[MACE-MPA-0 (machine-learned potential)] ordered Ge0.5Si0.5O2 (Cc), -0.8% biaxial strain in the (001) plane: volume = 16.2 Å3/atom